- Ba3MnN3 (P63/m), (0001) surface, ending in Ba3MnN3 over Ba3MnN3: r²SCAN half the trace of the surface stress tensor (tensile positive) 0.6 N/m
- ytterbium selenide (YbSe2) (P4/nmm), (001) surface plane, Se termination above Yb: r²SCAN half the trace of the surface stress tensor (tensile positive) 2.2 N/m
- dicobalt phosphide (Co2P) (Pnma), (101) surface plane, CoP termination above Co: r²SCAN half the trace of the surface stress tensor (tensile positive) 0.8 N/m
- ScPtGa intermetallic (Pnma), (001) surface plane, Sc termination above Pt: r²SCAN half the trace of the surface stress tensor (tensile positive) 1.0 N/m
- Y3Co2 intermetallic (Pnnm), (010) surface plane, Co termination above Y: r²SCAN half the trace of the surface stress tensor (tensile positive) 0.4 N/m
- tungsten manganese boride (WMn2B4) (Immm), (001) surface plane, Mn termination above B: r²SCAN half the trace of the surface stress tensor (tensile positive) 0.7 N/m
- Nb2Mn3Ni (P63/mmc), (10-10) surface, ending in Mn over 2 Nb: r²SCAN half the trace of the surface stress tensor (tensile positive) 0.0 N/m
- zirconium niobium phosphide (ZrNbP) (Pnma), (001) surface plane, Zr termination above P: r²SCAN half the trace of the surface stress tensor (tensile positive) 1.4 N/m
- bismuth ruthenium oxide (Bi6RuO12) (P-1), (01-1) surface plane, Bi termination above O and O: r²SCAN half the trace of the surface stress tensor (tensile positive) 0.4 N/m
- C13H13AgN4O3S (P-1), (010) surface, ending in H over 2 H and C: r2SCAN+rVV10 half the trace of the surface stress tensor (tensile positive) 0.1 N/m
- titanium ruthenium germanide (TiRuGe) (Ima2), (110) surface plane, a half layer of Ru termination above Ti: r²SCAN half the trace of the surface stress tensor (tensile positive) -1.0 N/m
- TiTa5C3 (C2/m), (110) surface, ending in Ta over Ta, 2 C, Ta, Ta and Ti: r²SCAN half the trace of the surface stress tensor (tensile positive) 1.7 N/m
- NbRh2Cu intermetallic (P4/mmm), (001) surface plane, a half layer of Rh termination above NbCu: r²SCAN half the trace of the surface stress tensor (tensile positive) 2.5 N/m
- L12 MgAg3 (Pm-3m), (110) surface, ending in half a plane of Ag over MgAg: r²SCAN half the trace of the surface stress tensor (tensile positive) 0.7 N/m
- scandium iridium carbide (Sc3IrC4) (Immm), (112) surface plane, C termination above Sc: r²SCAN half the trace of the surface stress tensor (tensile positive) 1.0 N/m
- TmBi2O4Cl (P4/mmm), (102) surface plane, O termination above O and Bi: r²SCAN (remark: 4f levels left out) half the trace of the surface stress tensor (tensile positive) 1.2 N/m
- Co3Ni4 intermetallic (I4/mmm), (107) surface plane, Co3Ni4 termination above Co3Ni4: r²SCAN half the trace of the surface stress tensor (tensile positive) 2.3 N/m
- lead selenide (Pb6Se5) (C2/m), (131) surface plane, Pb termination above Pb4Se5: r2SCAN+rVV10 half the trace of the surface stress tensor (tensile positive) -0.4 N/m
- Mn5Si3-type Zr5Si3 (P63/mcm), (0001) surface, ending in half a plane of Zr over Zr3Si3: r²SCAN half the trace of the surface stress tensor (tensile positive) 1.8 N/m
- La3Ge3Cl2 (C2/m), (001) surface plane, Ge termination above Cl: r2SCAN+rVV10 half the trace of the surface stress tensor (tensile positive) 1.5 N/m
- manganese tin telluride (MnSn4Te5) (I4), (100) surface plane, Te termination above Sn: r2SCAN+rVV10 half the trace of the surface stress tensor (tensile positive) 0.1 N/m
- EuCuTeF (P4/nmm), (101) surface, ending in Te over CuF: r²SCAN half the trace of the surface stress tensor (tensile positive) 0.3 N/m
- BiScRuO6 (P-31c), (10-12) surface, ending in 2 O over O: r²SCAN half the trace of the surface stress tensor (tensile positive) -1.0 N/m
- HgZn2Te3 (Cc), (010) surface, ending in HgZnTe2 over Te: r2SCAN+rVV10 half the trace of the surface stress tensor (tensile positive) 0.2 N/m
- TiNiSi-type MnCoGe, (001) surface plane, Mn termination above Ge: r²SCAN half the trace of the surface stress tensor (tensile positive) 0.5 N/m
- titanium vanadium carbide (Ti5VC3) (C2/m), (001) surface plane, a half layer of C termination above Ti, Ti2C and V: r²SCAN half the trace of the surface stress tensor (tensile positive) 1.1 N/m
- Y2RhSi3 (P63/mmc), (10-11) surface, ending in 3 Si over Rh and 4 Y: r²SCAN half the trace of the surface stress tensor (tensile positive) 1.0 N/m
- Ti2CoPd intermetallic (P4/mmm), (102) surface plane, Ti2CoPd termination above Ti2CoPd: r²SCAN half the trace of the surface stress tensor (tensile positive) 3.0 N/m
- yttrium nickel germanide (YNiGe2) (Cmcm), (001) surface plane, YNiGe2 termination above YNiGe2: r²SCAN half the trace of the surface stress tensor (tensile positive) 2.5 N/m
- LiBa3Ru2O9 (Cmcm), (001) surface, ending in half a plane of Li over BaO3: r²SCAN half the trace of the surface stress tensor (tensile positive) 0.0 N/m
- A15 Nb3Bi, (100) surface plane, a half layer of Nb termination above Nb2Bi: r²SCAN half the trace of the surface stress tensor (tensile positive) 2.3 N/m
- Bi3IrO7 (Cmcm), (011) surface, ending in O over 2 O: r²SCAN half the trace of the surface stress tensor (tensile positive) -0.2 N/m